## film of CuTa on a-HfO2
r2SCAN with HSE06 band edges results
remark: a learned potential made the glass; doubtful
p-type Schottky barrier height: 3.947 eV

## amorphous Ge0.7Hf0.3O2 on 4H-SiC
r2SCAN with hybrid band edges results
remark: a learned potential made the glass
hole barrier from 4H-SiC into Ge0.7Hf0.3O2: 2.95 eV

## a-Zn0.8Sr0.2O on top of GaN
r2SCAN with hybrid band edges results
remark: a learned potential made the glass
hole barrier from GaN into Zn0.8Sr0.2O: 0.557 eV

## a-Er0.6Ga0.4O1.5 on top of GaN
r2SCAN with hybrid band edges results
remark: a learned potential made the glass; 4f levels left out
hole barrier from GaN into Er0.6Ga0.4O1.5: 1.208 eV